otherwise hydrogen-terminated Si(110) surface, band of the bend of SiH bonded to two Cl and Si (the lower in wavenumber of 2 such; one mode per cell) at the reacting site after the step SiHCl3(g) → SiHCl2* + Cl* (at two bonded surface atoms (bare Si and bare Si)), cell area 1.3 nm² / rev-vdW-DF2 (remark: not checked against measurements; the product may have lower forms) / IR band intensity per simulation cell (electric field along the surface normal): 52 km/mol
ZrHfO4 (P-1), P substitutional on O (P_O), ordered alloy, host site 2i (neighbors: 1 × Hf, 2 × Zr, 1 × O, ⟨d⟩ = 2.20 Å) / HSE06 / nearest-neighbour P–O distance, charge state +5: 1.57 angstrom / off-centre displacement of the P atom at charge +5: 1.34 angstrom / nearest-neighbour P–O distance, charge state +3: 1.64 angstrom / off-centre displacement of the P atom at charge +3: 1.36 angstrom / nearest-neighbour P–O distance, charge state +1: 1.76 angstrom / off-centre displacement of the P atom at charge +1: 1.36 angstrom
monoclinic HfO2, C–Li defect pair (C_O–Li_i), ground-state configuration in each charge state / HSE06 (remark: the supercell may bias an open shell's anisotropy; not checked against measurements) / minimum principal component of the elastic dipole tensor for q = 0 (positive = expansive): 3.9 eV / intermediate eigenvalue of the elastic dipole tensor in charge state 0 (positive for lattice expansion): 6.1 eV / elastic dipole tensor, max. principal value (q = 0, > 0 for expansion): 15.8 eV
the reaction CH3N(CH)CH3* → CH3N(C)CH3* + H* on Al/Rh-terminated RhAl(110) / harmonic transition-state theory on optB88-vdW//rev-vdW-DF2 (remark: the same calculation in rev-vdW-DF2 missed its lab check on barriers) / base-10 logarithm of the forward reaction rate constant in s⁻¹ at 200 °C: 8.1 / base-10 logarithm of the forward reaction rate constant in s⁻¹ at 300 °C: 8.9 / base-10 logarithm of the forward reaction rate constant in s⁻¹ at 400 °C: 9.5 / log10 of the reverse rate constant in s⁻¹ at 300 °C, per site at unit coverages: 4.7